Calculated properties

Q: What does r2SCAN+rVV10 give for Sr2SeCl2 (P-3m1)?
A: The ΔHf is -2.68 eV per atom.